Computed values

YAlCO [P6$_3$mc] by r2SCAN (remark: signs depend on the cell's orientation) => electrons' part of the Pockels coefficient (r33) 3.89 pm/V, electrons' part of the Pockels coefficient (r51) -1.50 pm/V, electrons' part of the Pockels coefficient (r13) -1.15 pm/V